[LDA] ZrVCr₄ intermetallic (F4̄3m): longitudinal speed of sound in a polycrystal = 6.519 km/s, transverse speed of sound in a polycrystal = 2.898 km/s, elastic Debye temperature = 414.0 K
[SCAN+rVV10] sodium magnesium zirconium telluride Na₂MgZrTe₄ (P2/m) (remark: doubtful: it includes the strain energy of another functional's geometry): formation energy = -1.02 eV/atom